Simulation summary

gaseous TaClBr, name: bromochlorotantalum by binary-encounter-Bethe (BEB) theory on G0W0 levels//ωB97X-D3(BJ) (remark: not checked against measurements; a ground state's spin is unsure) => peak total electron-impact ionization cross section 13.4 Å², electron energy at the peak of the ionization cross section 62 eV
gaseous InMe(OMe), name: methoxo(methyl)indium by binary-encounter-Bethe (BEB) theory on G0W0 levels//ωB97X-D3(BJ) (remark: this method missed its lab check) => peak total electron-impact ionization cross section 13.1 Å²
gaseous XeF3, name: xenon trifluoride by binary-encounter-Bethe (BEB) theory on Hartree-Fock orbitals with an ωB97M-V threshold (remark: this method missed its lab check; its ionization threshold is unsure) => peak total electron-impact ionization cross section 6.78 Å²
gaseous OsI3, name: osmium triiodide by binary-encounter-Bethe (BEB) theory on G0W0 levels//ωB97X-D3(BJ) (remark: not checked against measurements) => peak total electron-impact ionization cross section 23.1 Å², electron energy at the peak of the ionization cross section 55 eV
gaseous InH3(py), name: trihydrido(pyridine)indium by binary-encounter-Bethe (BEB) theory on Hartree-Fock orbitals with an ωB97M-V threshold (remark: this method missed its lab check) => peak total electron-impact ionization cross section 16.8 Å²
gaseous PO(OH)2, name: dihydroxooxophosphorus by binary-encounter-Bethe (BEB) theory on G0W0 levels//ωB97X-D3(BJ) (remark: this method missed its lab check) => peak total electron-impact ionization cross section 8.24 Å²
gaseous Te(SMe)2, name: bis(methanethiolato)tellurium by binary-encounter-Bethe (BEB) theory on Hartree-Fock orbitals with an ωB97M-V threshold (remark: this method missed its lab check) => peak total electron-impact ionization cross section 18.3 Å²
gaseous BaH, name: barium monohydride by binary-encounter-Bethe (BEB) theory on Hartree-Fock orbitals with an ωB97M-V threshold (remark: this method missed its lab check; too low, as an outer core shell is left out) => peak total electron-impact ionization cross section 9.22 Å²